LAK on r2SCAN geometries run on amorphous In-Ga-Zn oxide (In:Ga:Zn = 5:1:6), O atom (bonded to 1 In, 1 Ga and 2 Zn; to 1 In, 1 Ga and 1 Zn without the defect; 3.66 Å from the defect) at an O vacancy holding one H (charge +1; as H on metal; the missing O was bonded to 2 In and 2 Zn; nearest metals Zn at 2.0 Å, In at 2.1 Å, In at 2.1 Å, Ga at 3.7 Å and Ga at 3.7 Å) (remark: such values missed their lab check; a learned potential made the glass; includes a lasting rearrangement of the glass) finished: ¹⁷O NMR quadrupolar coupling parameter C_Q = 2.51 MHz
BEEF-vdW on rev-vdW-DF2 geometries run on pristine (0001) face of the α polymorph of Al2O3, ordered monolayer of the phosphonic acid C7H9O3P (R-PO(OH)2 → RPO3H* + H*, R = benzyl, H* on a surface anion), molecules packed at 3.41 per nm², 2 to a cell (remark: this kind of calculation missed its lab check; such changes were mostly too negative; protons moved, so the layer isn't quite the equation's product; includes a rearrangement of the surface) finished: vacuum level shift ΔE_vac on coating, excluding band bending = -0.16 eV
r2SCAN+rVV10 on rescaled rev-vdW-DF2 geometries run on H-atom adlayer on NiSi(010) (Ni/Si-terminated), b<a<c, H areal density 10.4 nm⁻² (remark: the same calculation in rev-vdW-DF2 missed its lab check on pure metals) finished: integral adsorption energy per H atom relative to ½ H2(g), negative if exothermic = -0.45 eV
PBEsol on HSE06 geometries run on hafnium zirconate (Pc, no. 7), aluminum–nitrogen complex (Al_Hf–N_O), polar orthorhombic phase, Hf and Zr in alternate (001) planes, charge -1, spin 1/2, on the O site with 2 Hf and 1 Zr at a mean 2.11 Å, about C1 symmetry, nucleus: Zr with 6 O at 2.01 to 2.34 Å and 1 N at 2.25 Å, 2.25 Å from the atom with the most spin (remark: this charge is never the stable one) finished: quadrupolar coupling constant of ⁹¹Zr = 25.4 MHz, spin density integrated over the atom's Voronoi cell = -0.002 electrons
rev-vdW-DF2 run on CCHCHCHCC adsorbed on Ir(111) precovered with 3.9 N per nm², 1.03 nm² cell finished: sum of net atomic Bader charges over the adsorbate = -0.53 e, ΔWF on adsorption = -0.96 eV, ω_max of the adsorbate (harmonic) = 3096 cm-1
DFT-r2SCAN run on interstitial O near the SiO2/Si(001) interface with 1.5% in-plane biaxial tension, 5.1 Å into the amorphous SiO2 from interface 2, bonded to 1 O + 1 Si at charge 0, bonded to 2 Si at charge -2, Fermi level at the VBM of Si, against O2 molecules (remark: one site in one model; not checked against measurements) finished: defect formation energy E_f for q = 0 = 1.34 eV
r2SCAN molecular dynamics run on initially bare Al(111), then modified (added Cl: 1.2 per nm²), recoil ejection of Cl from the surface, kick along the outward normal to the Cl atom, which has 1 Cl-Al bond to the surface and is outermost, 0.83 nm² cell at 0 K, one trajectory after a recoil of 4.799 eV (remark: the fragment may still share charge with the slab where its flight was stopped) finished: force pulling the Cl atom back toward the surface at 104.15 fs = 0.22 eV/Å
RPBE run on O diffusion along the coincidence interface of Ru(0001) with β-Si3N4(0001), lattices matched 25:3 by surface cells, in-plane rotation 30°, Si3N4 lattice strained to fit by 2.6% and 2.6% (remark: the same calculation in r2SCAN missed its lab check; an idealized interface) finished: activation enthalpy of diffusion in the [2-1-10] direction, including any defect formation enthalpy = 1.79 eV, activation enthalpy of diffusion in the [01-10] direction, including any defect formation enthalpy = 1.79 eV, activation energy difference relative to bulk diffusion, along the easiest direction = 0.81 eV, activation energy in the easiest direction minus the bulk value, plus the segregation energy = -2.34 eV
HSE06-D3(BJ)//r2SCAN+rVV10 run on CoCl2(10-14) with one added CoCl2 unit, reaction Co(acac)* + Cl* + Hacac(g) → Co(acac)2* + HCl(g) at the added Co atom (originally bonded to 4 Cl), 1.49 nm² cell (remark: not checked against measurements) finished: reaction energy of the ligand's uptake = 0.12 eV
PBEsol on HSE06 geometries run on β-gallia, indium–oxygen complex (In_Ga–O_i), charge -1, spin 1/2, on the Ga site with 6 O at a mean 2.00 Å, about C1 symmetry, nucleus: Ga with 6 O at 1.92 to 2.13 Å, 2.68 Å from the atom with the most spin (remark: this charge is never the stable one; the isotropic part lacks core polarization) finished: A_iso(⁶⁹Ga) = -18.7 MHz, Ga-69 dipolar hyperfine constant A_dip (A∥ = A_iso + 2A_dip) = -0.36 MHz
harmonic transition-state theory on r2SCAN+rVV10//rev-vdW-DF2 run on loss of one H atom from adsorbed CH3CH2OH to the Rh(111) surface, leaving CH2CH2OH* and H*, at a CH2CHCH2 precoverage of 3.0 per nm², 1.01 nm² of surface per periodic cell (remark: the same calculation in rev-vdW-DF2 missed its lab check on clean surfaces' barriers; any barrier to entering the layer is left out; the slab's lower magnetic state isn't used) finished: log10 of the reactive sticking coefficient at 300 °C, neglecting site blocking by the layer = -3.7
DFT-r2SCAN run on amorphous In-Zn-O with In:Zn = 1:1, O atom (bonded to 1 In and 3 Zn; 3.10 Å from the defect) at interstitial H (charge +1; as a hydroxyl; nearest metals Zn at 2.5 Å, Zn at 2.5 Å, In at 2.6 Å, Zn at 2.9 Å and Zn at 2.9 Å) (remark: such values missed their lab check; a learned potential made the glass) finished: ¹⁷O NMR quadrupolar coupling parameter C_Q = 3.12 MHz, electric-field-gradient (EFG) asymmetry η = 0.36
r2SCAN-D4/SMD//B3LYP-D4 run on OH⁻-mediated Cd–S bond scission in the CdS model cluster Cd(OH)(H2O)2-SH in water, microsolvated by 3 additional H2O, c(etchant) = 1 mol/L, bond hydrolysis (remark: this method missed its lab check; the change with temperature is unreliable; the metal has fewer neighbors than in many solids, so may react far more easily than its film; the metal may hold too few waters; ωB97M-V's barriers on metals are below measured ones) finished: log₁₀(k_TST/s⁻¹) per bond (80 °C, [etchant] = 1 M) = 3.8
optB88-vdW//rev-vdW-DF2 run on CH3CH(CH3)CH3 adsorbed on η2-CuAl(001) terminated by Al and Cu (axes b < c < a) (remark: the same calculation in rev-vdW-DF2 missed its lab check) finished: adsorption energy E_ads (negative = bound) = -0.48 eV, formation energy relative to CH4(g) and H2(g) = 1.42 eV
LAK on r2SCAN geometries run on amorphous In-Ga-O with In:Ga = 1:5, O atom (bonded to 2 Ga; 3.57 Å from the defect) at interstitial H (charge +1; as a hydroxyl; nearest metals Ga at 2.5 Å, In at 2.6 Å, Ga at 2.6 Å, Ga at 2.7 Å and In at 2.8 Å) (remark: such values missed their lab check; a learned potential made the glass; the sign means little, as η is near 1) finished: ¹⁷O NMR quadrupolar coupling parameter C_Q = -4.43 MHz
r2SCAN on HSE06 geometries run on rutile stannic oxide, fluorine–indium complex (F_O–In_Sn), charge +1, spin 1/2, about Cs symmetry, nucleus: Sn with 5 O at 2.00 to 2.06 Å and 1 F at 2.17 Å, 3.91 Å from the atom with the most spin (remark: the isotropic part lacks core polarization) finished: isotropic ¹¹⁹Sn hyperfine coupling constant A_iso = 18.0 MHz, ¹¹⁹Sn dipolar hyperfine coupling T (A∥ = a_iso + 2T) = -0.25 MHz
r2SCAN-D4//ωB97X-D3(BJ) run on gas-phase ion-pair formation e⁻ + Me2S → SMe⁺ (rearranged) + CH3⁻ + e⁻, parent molecule: dimethyl sulfide (remark: not checked against measurements) finished: minimum energy thermochemically required for the reaction at 0 K = 10.96 eV
RPBE at r2SCAN's lattice run on hafnium dioxide (Pca2_1, no. 29), hydrogen–hydrogen complex (H_i–H_i), charge -2, C1 symmetry, local vibrational mode: the 3rd highest of 6 finished: ω_harm (96-site cell, 1 k-point) = 1366 cm-1
PBE0-D3(BJ)//ωB97X-D3(BJ) run on pre-reaction complex of the gas-phase silylation RhCl3 + SiHCl3 → Rh(SiCl3)Cl2 + HCl, spin multiplicity 1 (remark: not checked against measurements; a ground state's spin is unsure) finished: 298 K enthalpy referenced to the isolated reactants = -65.5 kJ/mol
ωB97X-D3(BJ) run on gas-phase reaction of Al(N(CH3)2)3 with CH3SH to form Al(N(CH3)2)2(CH3S) and HN(CH3)2 finished: length of the newly formed Al–S bond in the first product = 2.18 angstrom, MBO(Al–S) for the new bond in the first product = 1.18, q_Hirshfeld(Al) in product 1 = 0.52 e, distance between the newly bonded H and N atoms in the second product = 1.01 angstrom, MBO(H–N) for the new bond in the second product = 0.98
detailed balance with unit sticking on optB88-vdW//rev-vdW-DF2 run on HMe-amd adsorbed on Al-terminated Ni2Al3(10-11), HMe-amd: N,N'-dimethylacetamidine (remark: the same calculation in rev-vdW-DF2 missed its lab check on binding energies) finished: common logarithm of the desorption rate coefficient k_des in s⁻¹ at 200 °C = -7.8, common logarithm of the desorption rate coefficient k_des in s⁻¹ at 300 °C = -3.0, common logarithm of the desorption rate coefficient k_des in s⁻¹ at 400 °C = 0.4
r2SCAN ΔSCF on r2SCAN+rVV10 geometries run on bare MgO(100), C atom (bonded to N and 3 C; one of 2 alike) of intact adsorbed W(NtBu)2(NMe2)2, coverage 0.57 per nm² (remark: not checked against measurements) finished: core-level C 1s binding-energy shift (relative to C bonded to N and 3 C in gaseous W(NtBu)2(NMe2)2) = -0.27 eV, initial-state part of the C 1s shift (relative to C bonded to N and 3 C in gaseous W(NtBu)2(NMe2)2) = 0.36 eV, final-state (screening) part of the C 1s shift (relative to C bonded to N and 3 C in gaseous W(NtBu)2(NMe2)2) = -0.63 eV
TASK run on Si-on-Al substitutional defect near the amorphous Al2O3/amorphous InGaZn4O7 heterointerface, z = 5.2 Å into a-Al2O3 (z = 0 at interface 1), bonding neighbors: 4 O (remark: one site in one model; shallow levels aren't counted) finished: stable charge state across the a-InGaZn4O7 band gap = 1 e
DD-PBE0 on HSE06 geometries run on C-type yttrium(III) oxide, hydrogen–hydrogen complex (H_i–H_i), charge -1, spin 1/2, about C3 symmetry, nucleus: Y with 6 O at 2.27 to 2.31 Å, 4.36 Å from the atom with the most spin, mean of 3 alike (remark: this charge is never the stable one) finished: spin density integrated over the atom's Voronoi cell = 0.002 electrons